First-principles data

orthorhombic Ga3HfIr3Mg3Ti2 (Imm2, #44) / WC (remark: doubtful: it includes the strain energy of another functional's geometry) / energy relative to the composition-weighted average of MgTiIrGa and MgHfIrGa in their F-43m forms: 1.056 meV/atom